Compound; Case; Functional; Remark; ΔBE(O 1s) relative to the O mean in the defect-free film [eV]
low-density amorphous structure of InGaZnO4 at 4.75 grams per cubic centimetre; O atom (neighbours Ga at 1.83 Å (which has 4 O), Zn at 2.00 Å (4 O), In at 2.06 Å (5 O)), quenched, defect-free, sample ID 7; HSE06 ΔSCF on r²SCAN geometries; "not checked against measurements; a learned potential made the glass"; 0.16